Calculated properties

Compound & Space group & Method & Enthalpy of formation [eV/atom] \\
\hline
CdMg₃O₄ & Cmmm & BEEF-vdW & -2.30 \\
Ca2LaNbO6 & R-3 & MACE-MPA-0+D3(BJ) (machine-learned potential) & -3.22 \\
Hg₂Cd₂PbSe₅ & I4̄m2 & DFT (PBEsol) & -0.35 \\
RuMn₃Y₂Si₄ & C222 & r2SCAN meta-GGA & -0.73 \\